Simulation summary

decomposition of surface-bound Mo(CH₃)Cl₂ to surface-bound Mo(CH₃)Cl and chlorine adatom on Mo(110); rev-vdW-DF2 (remark: this method puts whole depositions too far uphill); reaction energy (each species adsorbed separately) -0.82 eV
amorphous TiO2 with 4.1 OH per nm², reaction butanal → butanal* (bound by its C and its O), 1.46 nm² cell; HSE06-D3(BJ)//r2SCAN+rVV10 (remark: not checked against measurements; one patch of a glass that a learned potential made); reaction energy (from the separated reactants to the adsorbed products) -0.80 eV
the reaction SiHCH3* → SiCH3* + H* on Si-terminated C54-TiSi2(111); optB88-vdW//rev-vdW-DF2 (remark: not checked against measurements); reaction energy (each species adsorbed separately) 0.02 eV
loss of one H from BH₂OC(CF₃)(CHC(CF₃)(O))* to form BHOC(CF₃)(CHC(CF₃)(O))* and H* on rhodium (211); optB88-vdW//rev-vdW-DF2 (remark: not checked against measurements); reaction energy (each species adsorbed separately) -0.25 eV
reaction cyclo[C(CH3)N(CH3)SiHN(CH3)]* → SiHN(C(CH3)(NCH3))(CH3)* on Ir(111); r2SCAN+rVV10//rev-vdW-DF2 (remark: not checked against measurements); reaction energy (each species adsorbed separately) 0.04 eV
Si(100)-(2×1), with one H on each dimer atom, reaction BCl3 → BCl2* + Cl* (opening one of the surface's Si-Si bonds), 1.18 nm² cell; rev-vdW-DF2//r2SCAN+rVV10 (remark: not checked against measurements); reaction energy (from the separated reactants to the adsorbed products, with the surface annealed) -0.17 eV
the reaction CH3NH2* → CH3NH* + H* on N/Ti-terminated TiN(100); RPBE//rev-vdW-DF2 (remark: not checked against measurements); reaction energy (each species adsorbed separately) 0.68 eV
amorphous SiO₂ with a methylated surface, used as a model of SiOCH, having 2.8 Si-CH₃ and 1.4 OH per square nanometer, reaction OH* + OctSH → C8H17S* + H2O (OctSH = 1-octanethiol), 2.90 nm² cell; r2SCAN+rVV10 (remark: not checked against measurements; one patch of a glass that a learned potential made; the slab may have a lower form); reaction energy (from the separated reactants to the adsorbed products) -0.08 eV; reaction energy (from the separated reactants to the separated products) 0.14 eV; desorption energy of the gaseous product 0.22 eV